According to DFT-r2SCAN, Ge-substituted ZrO2 with the tetragonal P42/nmc structure and an Ge cation fraction of 9.38% (0 GPa, Zr29Ge3O64 quasirandom supercell, single configuration) (remark: not checked against measurements) has a minimum pseudocubic lattice parameter of 5.067 Å, an intermediate pseudocubic lattice constant of 5.075 Å and a longest pseudocubic lattice constant of 5.248 Å. At the DFT (LDA) level, monoclinic ZrO2 (P21/c) alloyed with Ce at 12.5% of the metal sites (in-plane cell vectors of the polar phase's (001) plane scaled by 0% biaxial strain, own orientation of lowest energy, one special quasi-random Zr28Ce4O64 cell) (remark: not checked against measurements) shows a minimum pseudocubic lattice parameter of 5.068 Å, an intermediate pseudocubic lattice constant of 5.243 Å and a longest pseudocubic lattice constant of 5.280 Å. According to DFT-r2SCAN, 3.12 cat.% Si-doped tetragonal ZrO2 (P42/nmc) with 3.12% uncompensated O vacancies per O site (0 GPa, Zr31SiO62 quasirandom supercell, single configuration) (remark: not checked against measurements) has a minimum pseudocubic lattice parameter of 5.080 Å, an intermediate pseudocubic lattice constant of 5.082 Å and a longest pseudocubic lattice constant of 5.194 Å. According to r²SCAN+rVV10, monoclinic (P21/c) Hf0.5Zr0.5O2 with V on 12.5% of the cation sites and compensating vacancies on 3.12% of the cation sites (stress-free, one quasi-random Zr14Hf13V4O64 cell) (remark: not checked against measurements) has a minimum pseudocubic lattice parameter of 5.077 Å, an intermediate pseudocubic lattice constant of 5.133 Å and a longest pseudocubic lattice constant of 5.332 Å. At the DFT-PBEsol level, La-doped m-Hf0.5Zr0.5O2 (P21/c), 18.8 cat% La, with 4.69% compensating O vacancies (0 GPa, Hf13Zr13La6O61 quasirandom supercell, single configuration) (remark: not checked against measurements) shows a minimum pseudocubic lattice parameter of 5.230 Å, an intermediate pseudocubic lattice constant of 5.260 Å and a longest pseudocubic lattice constant of 5.375 Å. According to r²SCAN+rVV10, polar orthorhombic (Pca21) ZrO2 with Y on 6.25% of the cation sites and compensating vacancies on 1.56% of the O sites (clamped to the polar phase's (001) plane at +2% biaxial strain, in its own lowest orientation, one quasi-random Zr30Y2O63 cell) (remark: not checked against measurements) has a minimum pseudocubic lattice parameter of 5.018 Å, an intermediate pseudocubic lattice constant of 5.178 Å and a longest pseudocubic lattice constant of 5.386 Å. At the DFT-HSE06 level, P21/c HfO2 with 50% Zr on the cation sublattice in a layered arrangement that sequentially fills neighboring cation planes normal to the polar-phase a axis (fully relaxed Hf16Zr16O64 supercell) shows a minimum pseudocubic lattice parameter of 5.138 Å, an intermediate pseudocubic lattice constant of 5.186 Å and a longest pseudocubic lattice constant of 5.313 Å. At the DFT (LDA) level, vacancy-compensated monoclinic P21/c ZrO2 (6.25 cation% La, 1.56% of O sites vacant) with the dopants in successively filled adjacent cation layers perpendicular to [010] of the polar phase (fully relaxed Zr30La2O63 supercell) (remark: not checked against measurements) shows a minimum pseudocubic lattice parameter of 5.108 Å, an intermediate pseudocubic lattice constant of 5.211 Å and a longest pseudocubic lattice constant of 5.246 Å. At the r²SCAN+rVV10 level, Ca-doped tetragonal (P42/nmc) HfO2 with Ca on 6.25% of cation sites and compensating vacancies on 3.12% of O sites (in-plane cell vectors of the polar phase's (001) plane scaled by +2% biaxial strain, own orientation of lowest energy, one special quasi-random Hf30Ca2O62 cell) (remark: not checked against measurements; the tetragonal cell is distorted, and is tetragonal only on average) shows a minimum pseudocubic lattice parameter of 5.025 Å, an intermediate pseudocubic lattice constant of 5.123 Å and a longest pseudocubic lattice constant of 5.346 Å. At the r²SCAN+rVV10 level, O-deficient monoclinic Hf0.75Zr0.25O2 (P21/c) with 6.25% of O sites vacant and uncompensated (0 GPa, Hf24Zr8O60 quasirandom supercell, single configuration) (remark: not checked against measurements) shows a minimum pseudocubic lattice parameter of 5.080 Å, an intermediate pseudocubic lattice constant of 5.201 Å and a longest pseudocubic lattice constant of 5.224 Å. According to DFT-r2SCAN, antipolar orthorhombic (Pbca) Hf0.5Zr0.5O2 with uncompensated vacancies on 3.12% of the O sites (stress-free, one quasi-random Hf16Zr16O62 cell) (remark: not checked against measurements) has a minimum pseudocubic lattice parameter of 5.028 Å, an intermediate pseudocubic lattice constant of 5.062 Å and a longest pseudocubic lattice constant of 5.248 Å. According to DFT (LDA), Nd-doped tetragonal (P42/nmc) Hf0.5Zr0.5O2 with Nd on 18.8% of cation sites and compensating vacancies on 4.69% of O sites (0 GPa, Hf13Zr13Nd6O61 quasirandom supercell, single configuration) (remark: not checked against measurements; the tetragonal cell is distorted, and is tetragonal only on average; nearer to cubic than to tetragonal) has a minimum pseudocubic lattice parameter of 5.114 Å, an intermediate pseudocubic lattice constant of 5.117 Å and a longest pseudocubic lattice constant of 5.120 Å. At the DFT-r2SCAN level, (In, Ta) co-doped monoclinic ZrO2 (P21/c) with 3.12% In and 3.12% Ta on the cation sites (0 GPa, Zr30InTaO64 quasirandom supercell, single configuration) (remark: not checked against measurements) shows a minimum pseudocubic lattice parameter of 5.149 Å, an intermediate pseudocubic lattice constant of 5.220 Å and a longest pseudocubic lattice constant of 5.329 Å. According to DFT-PBEsol, Sr-doped tetragonal (P42/nmc) ZrO2 with Sr on 3.12% of cation sites and compensating vacancies on 1.56% of O sites (in-plane cell vectors of the polar phase's (111) plane scaled by -2% biaxial strain, own orientation of lowest energy, one special quasi-random Zr31SrO63 cell) (remark: not checked against measurements; the tetragonal cell has distorted in this method) has a minimum pseudocubic lattice parameter of 5.086 Å, an intermediate pseudocubic lattice constant of 5.092 Å and a longest pseudocubic lattice constant of 5.203 Å. According to DFT-r2SCAN, antipolar orthorhombic (Pbca) ZrO2 with Si on 6.25% of the cation sites (clamped to the polar phase's (001) plane at -3% biaxial strain, in its own lowest orientation, one quasi-random Zr30Si2O64 cell) (remark: not checked against measurements) has a minimum pseudocubic lattice parameter of 4.908 Å, an intermediate pseudocubic lattice constant of 5.168 Å and a longest pseudocubic lattice constant of 5.252 Å. At the DFT (LDA) level, antipolar orthorhombic (Pbca) HfO2 with Er on 6.25% of the cation sites and compensating vacancies on 1.56% of the O sites (stress-free, one quasi-random Hf30Er2O63 cell) (remark: not checked against measurements) shows a minimum pseudocubic lattice parameter of 4.978 Å, an intermediate pseudocubic lattice constant of 5.019 Å and a longest pseudocubic lattice constant of 5.188 Å. According to DFT-PBEsol, tetragonal (P42/nmc) ZrO2 with Cr on 12.5% of the cation sites and compensating vacancies on 3.12% of the O sites (stress-free, one quasi-random Zr28Cr4O62 cell) (remark: not checked against measurements; the tetragonal cell is distorted, and is tetragonal only on average) has a minimum pseudocubic lattice parameter of 5.043 Å, an intermediate pseudocubic lattice constant of 5.086 Å and a longest pseudocubic lattice constant of 5.117 Å. At the r²SCAN+rVV10 level, Pbca ZrO2 doped with 6.25% Ge on the cation sublattice plus 1.56% uncompensated vacancies on the O sublattice (0 GPa, Zr30Ge2O63 quasirandom supercell, single configuration) (remark: not checked against measurements) shows a minimum pseudocubic lattice parameter of 5.029 Å, an intermediate pseudocubic lattice constant of 5.085 Å and a longest pseudocubic lattice constant of 5.248 Å. According to DFT-HSE06, Tb-doped tetragonal (P42/nmc) Hf0.5Zr0.5O2 with Tb on 12.5% of cation sites and compensating vacancies on 3.12% of O sites (0 GPa, Hf14Zr14Tb4O62 quasirandom supercell, single configuration) (remark: not checked against measurements; the tetragonal cell is distorted, and is tetragonal only on average; nearer to cubic than to tetragonal) has a minimum pseudocubic lattice parameter of 5.126 Å, an intermediate pseudocubic lattice constant of 5.138 Å and a longest pseudocubic lattice constant of 5.140 Å. According to DFT-r2SCAN, the noncentrosymmetric orthorhombic Pca2₁ polymorph of HfO2 (ε_xx = ε_yy = +1% referred to the polar phase's (111) plane, this phase's own lowest-energy orientation) (remark: not checked against measurements) has a minimum pseudocubic lattice parameter of 5.050 Å, an intermediate pseudocubic lattice constant of 5.075 Å and a longest pseudocubic lattice constant of 5.272 Å. At the DFT-HSE06 level, (Lu, Ta) co-doped monoclinic Hf0.5Zr0.5O2 (P21/c) with 12.5% Lu and 12.5% Ta on the cation sites (0 GPa, Hf12Zr12Lu4Ta4O64 quasirandom supercell, single configuration) (remark: not checked against measurements) shows a minimum pseudocubic lattice parameter of 5.141 Å, an intermediate pseudocubic lattice constant of 5.191 Å and a longest pseudocubic lattice constant of 5.317 Å. At the DFT-r2SCAN level, Al-doped m-Hf0.5Zr0.5O2 (P21/c), 6.25 cat% Al, with 1.56% compensating O vacancies (in-plane cell vectors of the polar phase's (111) plane scaled by +1% biaxial strain, own orientation of lowest energy, one special quasi-random Hf15Zr15Al2O63 cell) (remark: not checked against measurements; the monoclinic phase is strongly distorted) shows a minimum pseudocubic lattice parameter of 5.057 Å, an intermediate pseudocubic lattice constant of 5.203 Å and a longest pseudocubic lattice constant of 5.395 Å. At the DFT (LDA) level, antipolar orthorhombic Pbca HfO2 with cation fractions of 3.12% indium and 3.12% niobium (0 GPa, Hf30InNbO64 quasirandom supercell, single configuration) (remark: not checked against measurements) shows a minimum pseudocubic lattice parameter of 4.948 Å, an intermediate pseudocubic lattice constant of 5.002 Å and a longest pseudocubic lattice constant of 5.176 Å. At the DFT (LDA) level, monoclinic Hf0.5Zr0.5O2 (P21/c) alloyed with Ce at 6.25% of the metal sites (in-plane cell vectors of the polar phase's (001) plane scaled by +2% biaxial strain, own orientation of lowest energy, one special quasi-random Hf15Zr15Ce2O64 cell) (remark: not checked against measurements) shows a minimum pseudocubic lattice parameter of 5.116 Å, an intermediate pseudocubic lattice constant of 5.125 Å and a longest pseudocubic lattice constant of 5.319 Å. According to DFT-PBEsol, Mg-doped m-Hf0.5Zr0.5O2 (P21/c), 6.25 cat% Mg, with 3.12% compensating O vacancies (0 GPa, Hf15Zr15Mg2O62 quasirandom supercell, single configuration) (remark: not checked against measurements) has a minimum pseudocubic lattice parameter of 5.120 Å, an intermediate pseudocubic lattice constant of 5.162 Å and a longest pseudocubic lattice constant of 5.284 Å. According to DFT-PBEsol, antipolar orthorhombic (Pbca) ZrO2 with uncompensated vacancies on 6.25% of the O sites (stress-free, Zr32O60 cell) (remark: not checked against measurements) has a minimum pseudocubic lattice parameter of 5.025 Å, an intermediate pseudocubic lattice constant of 5.026 Å and a longest pseudocubic lattice constant of 5.249 Å. At the DFT-PBEsol level, (La, Ta) co-doped monoclinic ZrO2 (P21/c) with 6.25% La and 6.25% Ta on the cation sites (0 GPa, Zr28La2Ta2O64 quasirandom supercell, single configuration) (remark: not checked against measurements) shows a minimum pseudocubic lattice parameter of 5.158 Å, an intermediate pseudocubic lattice constant of 5.237 Å and a longest pseudocubic lattice constant of 5.317 Å. At the DFT-HSE06 level, aluminum–cerium co-doped tetragonal Hf0.5Zr0.5O2 (P42/nmc), on 6.25% and 3.12% of cation sites respectively, with 1.56% of O sites vacant as compensation (0 GPa, Zr15Hf14Al2CeO63 quasirandom supercell, single configuration) (remark: not checked against measurements; the tetragonal cell is distorted, and is tetragonal only on average) shows a minimum pseudocubic lattice parameter of 5.067 Å, an intermediate pseudocubic lattice constant of 5.091 Å and a longest pseudocubic lattice constant of 5.214 Å. At the DFT-r2SCAN level, Si-substituted Hf0.5Zr0.5O2 with the tetragonal P42/nmc structure and an Si cation fraction of 6.25% (0 GPa, Hf15Zr15Si2O64 quasirandom supercell, single configuration) (remark: not checked against measurements; the tetragonal cell is distorted, and is tetragonal only on average) shows a minimum pseudocubic lattice parameter of 5.052 Å, an intermediate pseudocubic lattice constant of 5.070 Å and a longest pseudocubic lattice constant of 5.222 Å. According to DFT-PBEsol, P42/nmc tetragonal ZrO2:(Ta,N), Ta on 3.12% of cation sites, N on 1.56% of anion sites (0 GPa, Zr31TaO63N quasirandom supercell, single configuration) (remark: not checked against measurements) has a minimum pseudocubic lattice parameter of 5.068 Å, an intermediate pseudocubic lattice constant of 5.068 Å and a longest pseudocubic lattice constant of 5.179 Å. According to DFT-HSE06, P42/nmc-phase HfO2 with 6.25% Si on the cation sublattice, dopants filling neighbouring cation planes one by one, the planes normal to the b axis of the polar phase (fully relaxed Hf30Si2O64 supercell) (remark: not checked against measurements; the tetragonal cell is distorted, and is tetragonal only on average) has a minimum pseudocubic lattice parameter of 5.040 Å, an intermediate pseudocubic lattice constant of 5.079 Å and a longest pseudocubic lattice constant of 5.220 Å. At the DFT-r2SCAN level, Mg-doped m-ZrO2 (P21/c), 3.12 cat% Mg, with 1.56% compensating O vacancies (in-plane cell vectors of the polar phase's (001) plane scaled by -2% biaxial strain, own orientation of lowest energy, one special quasi-random Zr31MgO63 cell) (remark: not checked against measurements) shows a minimum pseudocubic lattice parameter of 4.969 Å, an intermediate pseudocubic lattice constant of 5.171 Å and a longest pseudocubic lattice constant of 5.405 Å.